First-principles data

monoclinic Ba$_{2}$Si$_{3}$O$_{8}$ (P2$_{1}$), (102) slab, outermost layer 2 Ba, subsurface 2 O and 2 O | DFT-r2SCAN | occupied surface-state level above the bulk VBM 0.45 eV | directionally averaged tensile surface stress -0.2 N/m
BaLa2PdO5 (P4/mbm), (110) surface, ending in half a plane of Ba2O2 over La | DFT-r2SCAN | occupied surface-state level above the bulk VBM 0.24 eV | unoccupied surface-state position below the conduction band edge 0.23 eV | directionally averaged tensile surface stress 0.6 N/m
cubic double perovskite Ba$_{2}$CaMoO$_{6}$, (110) slab, outermost layer 2 O, subsurface Ba$_{2}$CaMoO$_{2}$ | DFT-r2SCAN | occupied surface-state level above the bulk VBM 0.37 eV | directionally averaged tensile surface stress 0.2 N/m
triclinic C$_{4}$H$_{14}$F$_{2}$N$_{2}$O$_{10}$P$_{2}$U$_{2}$ (P$\bar{1}$), (100) slab, outermost layer O, subsurface a half-occupied layer of F and H | r²SCAN+rVV10 | occupied surface-state level above the bulk VBM 0.10 eV | directionally averaged tensile surface stress -0.1 N/m
trirutile NiSb$_{2}$O$_{6}$, (100) slab, outermost layer 3 O, subsurface NiSb$_{2}$ | r²SCAN+U | occupied surface-state level above the bulk VBM 0.70 eV | directionally averaged tensile surface stress 1.5 N/m
La2FeAlO6 (R-3), (10-14) surface, ending in 2 O over La2FeAlO2 | r²SCAN+U | occupied surface-state level above the bulk VBM 0.19 eV | directionally averaged tensile surface stress 1.6 N/m
trigonal barium magnesium iron hydride BaMg$_{2}$FeH$_{8}$ (P$\bar{3}$m1), (10$\bar{1}$0) slab, outermost layer MgH$_{2}$, subsurface 2 H | DFT-r2SCAN | occupied surface-state level above the bulk VBM 0.15 eV | directionally averaged tensile surface stress 0.8 N/m
Cs2Mn3Te4 (Ibam), (010) surface, ending in Mn over CsTe2 | r²SCAN+rVV10 | occupied surface-state level above the bulk VBM 0.74 eV | directionally averaged tensile surface stress 0.0 N/m
rhombohedral BaSiF$_{6}$ (R$\bar{3}$m), (01$\bar{1}$2) slab, outermost layer a half-occupied layer of F, subsurface 2 F and BaSi | DFT-r2SCAN | occupied surface-state level above the bulk VBM 0.55 eV | unoccupied surface-state position below the conduction band edge 1.02 eV | directionally averaged tensile surface stress 0.9 N/m
triclinic C$_{11}$H$_{18}$CdO$_{10}$ (P$\bar{1}$), (100) slab, outermost layer O (out of H$_{2}$O), subsurface H (out of CH$_{2}$), H (out of HO), CO$_{2}$ (out of CHO$_{2}$), H (out of CHO$_{2}$), O (out of HO), CH (out of CH$_{2}$), 2 H (out of H$_{2}$O) and 2 C | r²SCAN+rVV10 | occupied surface-state level above the bulk VBM 0.19 eV | directionally averaged tensile surface stress 0.1 N/m
triclinic C$_{4}$H$_{20}$MnN$_{4}$O$_{18}$V$_{6}$ (P$\bar{1}$), (01$\bar{1}$) slab, outermost layer H (out of O$_{2}$H$_{2}$), subsurface a half-occupied layer of H, COH (out of C$_{2}$OH$_{2}$), a half-occupied layer of H, 2 N, CH (out of C$_{2}$OH$_{2}$), a half-occupied layer of H, VO$_{2}$, H, O$_{2}$H (out of O$_{2}$H$_{2}$) and O | r²SCAN+U+rVV10 | occupied surface-state level above the bulk VBM 0.18 eV | directionally averaged tensile surface stress 0.3 N/m
ZnBaTe2O7 (Ama2, No. 40), (010) surface, Ba-terminated, with 2 O beneath | DFT-r2SCAN | occupied surface-state level above the bulk VBM 0.13 eV | directionally averaged tensile surface stress -0.8 N/m